{"compound": "GeS2", "space_group": "P42/nmc", "method": "ensemble Monte Carlo (on r²SCAN's valleys corrected by HSE06)", "electron vd (100 kV/cm) [10⁷ cm/s]": 1.27}
{"compound": "tetragonal Hf2ReB2 (hafnium rhenium boride)", "space_group": "P4/mbm, tetragonal", "system": "(2 1 1) facet", "method": "DFT-PBEsol", "E_surf [J m-2]": 3.33}
{"compound": "tetragonal CuZn2AlTe4 (copper zinc aluminum telluride)", "space_group": "I-42m, tetragonal", "system": "wavelength: 248", "method": "HSE06 with independent particles", "α at 248 nm based on the HSE06 electronic structure [per μm]": 94.47, "HSE06 high-frequency dielectric constant in the independent-particle approximation": 7.25}
{"compound": "tetragonal Mn11Ge9N20", "space_group": "I-4, tetragonal", "method": "DFT-r2SCAN", "compression modulus [GPa]": 166}